First-principles data

Calculations on tetragonal Hf4Co4Si7 (I4/mmm) with DFT-PBEsol yield a mean density of states in a window of roughly ±0.4 eV centred on E_F of 0.443 states/eV per atom.

Calculations on orthorhombic Bi4In3Ag5 (Pmm2) with revPBE+D3(BJ) yield a mean density of states in a window of roughly ±0.4 eV centred on E_F of 0.388 states/eV per atom.